Simulation summary

| compound | space group | case | functional | remark | ΔV per Bi atom vs. the undoped host [Å3] |
|---|---|---|---|---|---|
| Ge | Fd-3m | ordered alloy with Bi substituting for 1 of 16 Ge atoms, cell formula Ge15Bi, SG F-43m, charge 0 | r2SCAN meta-GGA | good to about 1 Å³ | 22.5 |